First-principles data

crystal; system; functional; closest bromine–aluminum distance, charge state +2 [Å]; bromine displacement from the lattice site in the +2 charge state [Å]; closest bromine–aluminum distance, charge state 0 [Å]; bromine displacement from the lattice site in the 0 charge state [Å]
AlSb (aluminium antimonide); point defect Br_Sb; HSE06; 2.73; 0.21; 2.53; 1.01